First-principles data

Q: What does PBEsol give for the (110) surface of Ti2InGa in P4/mmm (4.1 Å film)?
A: The work function is 4.17 eV.

Q: What does r²SCAN give for the (001) face of tetragonal CdTl<sub>2</sub>GeS<sub>4</sub> in I-42m, no. 121 (13.0 Å thin film)?
A: The surface energy is 0.84 J/m².

Task: estimate the HSE06 result for a substitutional Zr impurity at the Pd site in L12 Cu<sub>3</sub>Pd in Pm-3m, no. 221 (1 of 8 replaced).
Answer: density of states within about 0.4 eV of the Fermi level 0.267 states/eV per atom

Task: estimate the HSE06 result for the (110) face of orthorhombic GaInNAs in Pmc2<sub>1</sub>, no. 26 (13.2 Å thin film).
Answer: calculated band gap 1.06 eV